Calculated properties

Compound & Space group & Method & Remark & SnPtS2Se2–WPtS2Se2 mixing energy (P-3m1 endmembers as reference) [meV atom⁻¹] \\
\hline
monoclinic SnWPt2S4Se4 & C2/m & GAM & doubtful: it includes the strain energy of another functional's geometry & -17.04 \\